{"formula": "2H-tungsten telluride", "xc": "the RPA on formation and cohesion (on r2SCAN's orbitals)", "atomisation energy per atom within the random phase approximation (RPA) [eV/atom]": 4.44, "formation energy in the random phase approximation [eV/atom]": -0.15, "experiment": "WTe2 (Pmn21): formation enthalpy = -38 kJ/mol (single crystal, 298.15 K, fluorine combustion calorimetry)"}
{"formula": "Sr2FeAuS4", "sg": "P-1", "xc": "r2SCAN meta-GGA", "highest magnetic moment on any atom [Bohr magnetons]": 3.39, "μ_0M_s [T]": 0.00, "energy gain of the FM state over the most stable alternative spin configuration [meV per magnetic atom]": -463}
{"formula": "CaCuNiTe3", "sg": "P1", "xc": "r2SCAN meta-GGA", "ρ [g/cm3]": 5.87, "energy above the convex hull of competing phases [meV atom⁻¹]": 57, "E_coh [eV/atom]": 3.60, "density of states at the Fermi level [per eV per atom]": 0.36}
{"formula": "nickel(II) selenide", "sg": "P4/nmm", "xc": "r2SCAN with spin-orbit coupling in second variation", "orbital magnetic moment of the most magnetic atom (r2SCAN) [Bohr magnetons]": 0.037}